DFT results

amorphous InGaZnO4 (a-InGaZnO4), O atom (bonded to 1 In, 1 Ga and 1 Zn at 1.82 to 2.17 Å), defect-free, quenched sample 3
functional: LAK on r2SCAN geometries
remark: such values missed their lab check; a learned potential made the glass
NQCC C_Q for ¹⁷O: 4.22 MHz